Computed values

TaS2, N substituting for S in a sheet, 4.17% N by r2SCAN+SOC -> work function 5.3 eV
TaNb3C2 in Pmn21, (100) surface, 6.1 Å film by DFT (r2SCAN) -> work function 3.5 eV
(11-20)-oriented BaSrPdGa surface in R3m, 6.7-Å-thick slab by N12-SX -> work function 2.4 eV
(10-10)-oriented Nb2ZnAl3 surface in P63/mmc, 13.3-Å-thick slab by DFT (r2SCAN) -> work function 4.2 eV
(101)-oriented tetragonal triuranium silicide surface, 7.3-Å-thick slab by r2SCAN+SOC -> work function 3.4 eV
(110)-oriented TaRhAl2 surface in P4/mmm, 16.5-Å-thick slab by DFT (r2SCAN) -> work function 4.5 eV
(100)-oriented Zr3CoBi surface in P21/m, 13.5-Å-thick slab by MS-B86bl -> work function 3.5 eV
(001)-oriented MgScPt surface in Pnma, 4.1-Å-thick slab by DFT-PBEsol -> work function 2.9 eV
SnTe2 (tin ditelluride) in P-3m1, (0001) surface plane, 17.1-Å-thick slab by DFT-PBEsol -> work function 5.0 eV
MgInBi in F-43m, (110) surface, 9.9 Å film by HSEsol (remark: doubtful) -> work function 3.9 eV
(110)-oriented Cr2FeAl surface in F-43m, 6.0-Å-thick slab by DFT-PBEsol (remark: doubtful) -> work function 4.9 eV
TiRh2, (010) film, thickness of about 8 Å, with substitution of the outermost Rh by Ni by HISS -> work function 4.0 eV
RuGaO4, (001) film, about 8 Å thick ({101} on the underlying tetragonal axes), with Se for the outermost O by DFT (r2SCAN) -> work function 5.3 eV
(10-10)-oriented LaPdIn surface in P-62m, 13.1-Å-thick slab by hybrid DFT (HSE06) -> work function 2.8 eV
(100)-oriented YbCu2Si2 surface in I4/mmm, 3.9-Å-thick slab by DFT (r2SCAN) -> work function 4.0 eV
(100)-oriented MnFeCoNi surface in I-4m2, 6.9-Å-thick slab by HSEsol (remark: doubtful) -> work function 4.5 eV
Sc4Pd2CuIn in R-3m, (10-10) surface, 6.8 Å film by hybrid DFT (HSE06) -> work function 3.4 eV
TiMoC, (11-20) film, thickness of about 8 Å, with substitution of the outermost Ti by Hf by MS-PBEl -> work function 3.1 eV
Mn3Co, (0001) film, thickness of about 8 Å, with substitution of the outermost Co by Ru by DFT (LDA) -> work function 5.1 eV
(311)-oriented L12 Pt3In surface, 4.8-Å-thick slab by SG4 -> work function 4.7 eV
(110)-oriented V2Pd3 surface in I4/mmm, 3.8-Å-thick slab by hybrid DFT (HSE06) -> work function 4.4 eV
Ir2Rh in I41/amd, (001) surface, 11.4 Å film by optB88-vdW -> work function 5.5 eV
Y8FeGa2 in C2/m, (110) surface, 14.3 Å film by DFT (LDA) -> work function 3.3 eV
MoIr2Al in P4/mmm, (110) surface, 4.0 Å film by rev-vdW-DF2 -> work function 5.1 eV
(101)-oriented Nb2Ru3Al surface in P4/mmm, 11.7-Å-thick slab by r2SCAN+SOC -> work function 3.5 eV
(10-10)-oriented La3Bi2Se surface in P-3m1, 7.8-Å-thick slab by DFT (r2SCAN) -> work function 2.8 eV
(010)-oriented CaCu2GaGe surface in Imm2, 12.2-Å-thick slab by optB88-vdW -> work function 3.9 eV
(110)-oriented CaY2Ru surface in P4/mmm, 4.8-Å-thick slab by HISS -> work function 3.1 eV
(100)-oriented Ca2Rh2Sb surface in C2/c, 19.2-Å-thick slab by optPBE-vdW -> work function 3.5 eV
(101)-oriented Zr2Ta2Rh surface in I4/mmm, 13.0-Å-thick slab by r2SCAN-L -> work function 3.1 eV
(010)-oriented TiFeSi surface in Pnma, 7.7-Å-thick slab by DFT-PBEsol -> work function 4.7 eV
BaNiSn in P213, (110) surface, 9.7 Å film by DFT-PBEsol -> work function 2.6 eV